Calculated properties

SrCaScAgTe4 (space group P2/m, No. 10) / DFT-HSE06 (remark: doubtful: the cell and its end members may not have kept one structure) / energy of mixing from Ca2ScAgTe4 and Sr2ScAgTe4 in the P2/m structure: -16.05 meV/atom